Crystal & Space group & Functional & Result \\
\hline
La$_{5}$KC$_{2}$Cl$_{10}$ & P2$_{1}$/c, No. 14 & r²SCAN+rVV10 & electron density-of-states effective mass 12 m_0; effective density of states for electrons at T = 300 K 1.1e+21 cm⁻³; energy distance from the lowest conduction band to the next 0.00 eV; effective mass of holes 26 m_0; m$_{h}$* (DOS) 16 m_0; valence-band effective DOS at 300 K 1.5e+21 cm⁻³ \\
Al$_{2}$InNaBr$_{8}$ & P$\bar{3}$m1, No. 164 & r²SCAN+rVV10 & hole eff. mass (ab plane) 3.2 m_0; hole effective mass along [001] 1.5 m_0 \\
Ta$_{3}$Li$_{2}$N$_{5}$ & C2/m, No. 12 & HSE & computed bandgap energy 0.00 eV \\
AuF3 & P6122 & r²SCAN+rVV10 shifted to the HSE06 gap & static refractive index n(0) 1.85; electronic contribution to the dielectric constant 3.43; n at 589 nm 1.92; optical anisotropy Δn in the long-wavelength limit 0.223; Δn at 589 nm 0.263; V-number 15 \\